1. one Si atom on freestanding h-BN monolayer with a V_B defect having its 3 rim sites occupied by substitutional O: HSE06-D3(BJ) on r2SCAN+rVV10 geometries (remark: r2SCAN+rVV10 missed the one such barrier measured; bonds of the sheet break open; the atom probably desorbs more easily than it passes; partly strain, at r2SCAN+rVV10's lattice constant) energy barrier from its landing spot through the sheet to the opposite side 2.18 eV
2. one Ta atom on free-standing monolayer h-BN with a single B vacancy, at 2% biaxial tension: rev-vdW-DF2 on r2SCAN+rVV10 geometries (remark: not checked against measurements; assumes that the spin changes freely; leaving the opening costs more) trans-sheet penetration energy barrier measured from the as-landed position 0.56 eV
3. one F atom on free-standing graphene with a four-atom hole (one C and its three neighbours) whose 6 rim atoms each carry one H: r2SCAN+rVV10 (remark: r2SCAN+rVV10 missed the one such barrier measured; only between two bound sites, not for getting free; leaving the opening costs more) energy barrier from its landing spot through the sheet to the opposite side 0.71 eV, through-sheet barrier measured from the most strongly bound site 0.83 eV
4. Pb adatom on free-standing 1L 1H-MoSe2 with one V_Mo point defect: HSE06+rVV10 on r2SCAN+rVV10 geometries (remark: not checked against measurements; a trap on the path costs more to leave; leaving the opening costs more) trans-sheet penetration energy barrier measured from the as-landed position 0.75 eV
5. one Sc atom on free-standing monolayer h-BN with a four-atom hole (one N and its three neighbours) whose 6 rim atoms each carry one H: rev-vdW-DF2 on r2SCAN+rVV10 geometries (remark: not checked against measurements; a trap on the path costs more to leave) trans-sheet penetration energy barrier measured from the as-landed position 0.65 eV
6. one Sr atom on free-standing monolayer 1H-NbS2 with two S vacancies, one in each face and as close as they can be: r2SCAN+rVV10 on rev-vdW-DF2 geometries (remark: not checked against measurements; a trap on the path costs more to leave; noisy, as this method makes the sheet falsely magnetic) trans-sheet penetration energy barrier measured from the as-landed position 3.69 eV
7. one V atom on substrate-free monolayer 1H-MoTe2 with one vacant Mo site: HSE06+rVV10 on r2SCAN+rVV10 geometries (remark: not checked against measurements; a trap on the path costs more to leave; leaving the opening costs more) trans-sheet penetration energy barrier measured from the as-landed position 0.12 eV
8. Sr single atom + 2 V_S (adjacent, both top layer) in free-standing 1H-WS2 monolayer: HSE06+rVV10 on r2SCAN+rVV10 geometries (remark: not checked against measurements) energy barrier for penetration through the sheet from above, measured from the landing site 8.78 eV, out-of-plane diffusion barrier across the sheet from the bottom side, from the landing site 9.05 eV
9. one Br atom on free-standing graphene with a divacancy whose 4 rim atoms are replaced by N and O in turn: HSE06-D3(BJ) on r2SCAN+rVV10 geometries (remark: r2SCAN+rVV10 missed the one such barrier measured; bonds of the sheet break open; the atom probably desorbs more easily than it passes; partly strain, at r2SCAN+rVV10's lattice constant) energy barrier from its landing spot through the sheet to the opposite side 3.21 eV
10. one Se atom on free-standing graphene with a four-atom hole (one C and its three neighbours): rev-vdW-DF2 on r2SCAN+rVV10 geometries (remark: r2SCAN+rVV10 missed the one such barrier measured; bonds of the sheet break open; a lower site may be missing; only between two bound sites, not for getting free; partly strain, at r2SCAN+rVV10's lattice constant) energy barrier from its landing spot through the sheet to the opposite side 0.51 eV